First-principles data

clean GaAs(110) surface, surface As atom (bonded to 3 Ga, and to Ga of the adsorbate; 0.1 Å below the adsorbate-free surface's top heavy atom) beside intact adsorbed GaMe3, adsorption density 0.74 nm⁻² by PBEsol ΔSCF on r2SCAN+rVV10 geometries (remark: its lab check passed, but had no case like this; at best metastable, as a reacted form is lower) -> core-level As 3d5/2 binding-energy shift (relative to the substrate's own line) 0.01 eV